Calculated properties

Task: estimate the LAK on r2SCAN geometries result for a metal with a share of the trapped electrons at an O vacancy (charge 0) in non-crystalline In–Ga–Zn oxide with [In]:[Ga]:[Zn] = 2:1:3 (remark: such values missed their lab check; a learned potential made the glass; some sites may ionize in a larger cell; some sites include a lasting rearrangement of the glass).
Answer: average magnitude of C_Q(⁶⁷Zn) over 7 such Zn sites 24.5 MHz, ⁶⁷Zn C_Q magnitude (min of 7 Zn sites) 9.0 MHz, ⁶⁷Zn C_Q magnitude (max of 7 Zn sites) 45.3 MHz and standard deviation (1σ) of the magnitude of the ⁶⁷Zn quadrupolar coupling constant C_Q over 7 Zn sites 12.7 MHz

Q: What does HSE06 on r2SCAN geometries give for the nearest metal to an H on metal at an O vacancy holding one H (charge -1; with two electrons trapped on metals) in non-crystalline In–Ga–Zn oxide with [In]:[Ga]:[Zn] = 4:2:3 (remark: such values missed their lab check; a learned potential made the glass; most sites may ionize in a larger cell; most sites are probably less stable than at charge +1)?
A: The average magnitude of C_Q(⁶⁷Zn) over 8 such Zn sites is 22.0 MHz, the ⁶⁷Zn C_Q magnitude (min of 8 Zn sites) is 14.7 MHz, the ⁶⁷Zn C_Q magnitude (max of 8 Zn sites) is 32.5 MHz and the standard deviation (1σ) of the magnitude of the ⁶⁷Zn quadrupolar coupling constant C_Q over 8 Zn sites is 6.2 MHz.

Task: estimate the HSE06 on r2SCAN geometries result for a metal with a share of the trapped electrons at interstitial H (charge -1; with two electrons trapped on metals) in non-crystalline In–Ga–Zn oxide with [In]:[Ga]:[Zn] = 1:4:1 (remark: such values missed their lab check; a learned potential made the glass; some sites may ionize in a larger cell; some sites include a lasting rearrangement of the glass; most sites are probably less stable than at charge +1).
Answer: average magnitude of C_Q(⁶⁷Zn) over 6 such Zn sites 19.0 MHz, ⁶⁷Zn C_Q magnitude (min of 6 Zn sites) 9.3 MHz, ⁶⁷Zn C_Q magnitude (max of 6 Zn sites) 26.3 MHz and standard deviation (1σ) of the magnitude of the ⁶⁷Zn quadrupolar coupling constant C_Q over 6 Zn sites 7.1 MHz